First-principles data

Crystal & Space group & Functional & Energy of mixing from In3AlP3Sb and In3AlAs3Sb in the Amm2 structure [meV/atom] \\
\hline
orthorhombic In$_{3}$AlAs$_{2}$PSb & Amm2 & PBE & 2.547 \\